According to r2SCAN, orthorhombic intermetallic AuAl in Pnma has a rigidity modulus of 28 GPa and a tensile modulus of 78 GPa.
According to r2SCAN+rVV10, orthorhombic zinc metavanadate in Pbcn has a net magnetization of 0.00 Bohr magnetons per atom.
At the HSE06, as a correction to r2SCAN+rVV10 level, the (100) rock-salt quicklime surface in Fm-3m shows an ionisation energy calculated with HSE06 of 4.98 eV and an EA (HSE06) of -0.33 eV. In the lab, CaO (Fm-3m) shows an electron affinity of 1 eV.
According to r2SCAN+rVV10, tetragonal yttrium copper antimonide Y2CuSb4 in P4/nmm has a density of 7.02 g cm⁻³, a ΔE vs. competing phases of 54 meV/atom, an E_coh of 4.19 eV per atom and a N(EF) of 0.32 per eV per atom.
According to RPBE, the (001) orthorhombic intermetallic Y6Ir5 surface in Immm has an Ead of H using RPBE of -0.80 eV, an Ead of Cl using RPBE of -1.96 eV and a hydrogen adsorption energy minus chlorine adsorption energy calculated with the RPBE functional of 1.16 eV.
At the r2SCAN+rVV10 level, the (001) orthorhombic calcium bismuth oxide Ca3Bi2O7 surface in Cmc21 shows an E_surf of 0.81 J m⁻².
According to HSE06, cubic cadmium telluride has a calculated bandgap of 1.56 eV. Experiment gives it a band gap of 1.44 eV (β, 300 K).
According to r2SCAN+rVV10, rhombohedral Y2SbSe in R-3m has a volume of 26.6 A^3/atom.
According to r2SCAN, rhombohedral manganese cobalt silicide MnCo3Si4 in R3 (remark: 40% if the elements aren't told apart) has a percentage of total facet area from the dominant form in the equilibrium morphology of 26 %.
According to r2SCAN, the (10-10) hexagonal zirconium tin carbide Zr5Sn3C surface in P63/mcm has a workfunction of 4.29 eV.
At the HSE06+D3 level, tetragonal copper beryllium gallium telluride CuBe2GaTe4 in I-42m shows a calculated minimum direct band gap of 2.35 eV, a calculated E_gap with SO coupling of 1.26 eV, a density of 5.80 g cm⁻³ and a ΔE vs. competing phases of 19 meV/atom.
At the r2SCAN+U level, the (110) zinc-blende cobalt(II) oxide surface shows a H2O adsorption energy at a metal or metalloid cation site of -1.19 eV, a CO adsorption energy at a metal or metalloid cation site of -0.97 eV and a cation-site adsorption energy of CO relative to that of H2O of 0.22 eV.
At the the study of doping limits (r2SCAN, against HSE06's band edges) level, tetragonal magnesium zinc oxide Mg4ZnO5 in I4/m shows an EF − EV at the p-type doping limit of 0.24 eV, an n-type doping limit (E_CBM − EF) of 1.26 eV and a lower of the n-type and p-type doping limits of 0.24 eV.
According to first-order quasi-harmonic phonons in HSE06 (with r2SCAN's k-mesh correction), chalcopyrite magnesium germanium arsenide has a HSE06 maximum directional coefficient of thermal expansion at 300 K of 7.2 ×10⁻⁶ K⁻¹.
According to r2SCAN, CaBi4O9 in Cmc21 has a formation energy per atom of -1.43 eV per atom.
According to r2SCAN, the (10-15) hexagonal zirconium molybdenum nitride ZrMoN2 surface in P63/mmc has an E_surf of 1.23 J m⁻².
According to G0W0 from r2SCAN, monoclinic Li5AlSi2O8 in Pc has a calculated G₀W₀ gap of 8.73 eV.
At the HSE06 level, tetragonal lithium zinc gallium selenide LiZn2GaSe4 in I-42m shows a calculated minimum direct band gap of 2.75 eV.
At the r2SCAN level, the (012) monoclinic dysprosium palladium germanide Dy2PdGe surface in P21/m shows a workfunction of 3.63 eV.
At the r2SCAN level, rhombohedral intermetallic Sr2Rh3Zn in R-3m shows a B0 of 100 GPa.
According to r2SCAN, the (310) tetragonal intermetallic Fe4Ni5 surface in P4/mmm has a workfunction of 4.10 eV.
At the r2SCAN level, cubic intermetallic MnIr7 in Fm-3m shows a mean E_vac for a set of vacancies of 1.74 eV.
According to r2SCAN, rhombohedral Mg2CdTeO6 in R3 has a net magnetization of 0.00 Bohr magnetons per atom.
At the r2SCAN+U level, a neutral missing oxygen atom (VO) in clinopyroxene CaNiGe2O6 (O-rich) shows a ΔEf of 3.67 eV.